DFT results

r2SCAN gives Dy3NiSn3 (Imm2) a volume per atom of 25.2 Å³ per atom.
r2SCAN+rVV10 predicts that Cs2WSe4 (Pnma) has a K0 of 16 GPa.
r2SCAN gives Ag2ZnIn2S5 (Cm) a shear modulus of 18 GPa and a Young's modulus of 50 GPa.
anisotropic Eliashberg theory in r2SCAN predicts that perovskite LaPdO3 has a r2SCAN superconducting critical temperature from the anisotropic Eliashberg equations with any spin–orbit coupling (SOC) correction applied of 9.7 K.